First-principles data

We ran GGA-PBEsol on Al-site Sn (next to 3 As and 1 P) in Al2PAs [P3m1] (1 in every 18 substituted) and found that its substitution energy E_sub is 1.71 eV.

We ran r²SCAN on In-site Zn (next to 1 Au, 10 Co and 3 In) in Co7AuIn4 [P2/m] (1 in every 8 substituted) and found that its substitution energy E_sub is -0.55 eV.

When P-site Sn in cristobalite-type boron phosphate [I-4] (1 in every 5 substituted) is calculated with r²SCAN (remark: doubtful), the substitution energy E_sub is 6.61 eV.

We ran PET-OMAD-S (machine-learned potential) on Mo-site W (site 1 of 2) in molybdenum mononitride [P63/mmc] (1 in every 16 substituted) and found that its substitution energy E_sub is 0.18 eV.

We ran rev-vdW-DF2 on Sb-site Ge in BiSbSeTe2 [R3m] (1 in every 7 substituted) (remark: doubtful) and found that its substitution energy E_sub is 0.45 eV.

We ran r²SCAN on O-site H in manganese dioxide [P42nm] (1 in every 24 substituted) (remark: doubtful: it includes the strain energy of another functional's geometry) and found that its substitution energy E_sub is 2.92 eV.

We ran GGA-PBEsol on Tl-site Cd in thallium hexafluorophosphate [R-3m] ((0001) biaxial strain ε∥ = -1% (ordered-cell indexing), 1 of 4 sublattice sites) and found that its substitution energy E_sub is 2.19 eV.

When Ge-site Al in SnGeO4 [Pc] (1 in every 4 substituted) is calculated with PBE+D3(BJ) (remark: doubtful: it includes the strain energy of another functional's geometry), the substitution energy E_sub is -0.75 eV.